Simulation summary

Calculations on tetragonal CaPd₄Bi₂ (P4₂/mnm) with r²SCAN yield a volume-normalised absorption cross-section of a small spherical particle in water over 400–700 nm of 24 μm²/μm³ and a volume-normalised absorption cross-section of a small spherical particle in water over 700–1350 nm of 4.5 μm²/μm³. With r²SCAN, we obtain for Mg3Cu8Sn (R3m) a Cu 3d partial density of states at the Fermi level per eV per Cu atom of 0.11, a Sn 5s partial density of states at the Fermi level per eV per Sn atom of 0.043 and a Sn 5p partial density of states at the Fermi level per eV per Sn atom of 0.72. With r2SCAN + spin-orbit coupling, we obtain for ZnAl2Br8 (C2/m) a spin-orbit-induced spin splitting in the valence band of 0.00 meV, a valence-band spin-splitting constant of 0.00 eV Å, a spin-orbit-induced spin splitting in the conduction band of 0.00 meV and a coefficient α of the linear-in-k spin splitting in the conduction band of 0.00 eV Å. Calculations on tetragonal Fe₅Ni₄ (I4/mmm) with r²SCAN yield a reflectivity for light of wavelength 450 nm of 58 %, a reflectivity for light of wavelength 550 nm of 61 %, a reflectivity for light of wavelength 633 nm of 63 % and a reflectivity for light of wavelength 650 nm of 63 %.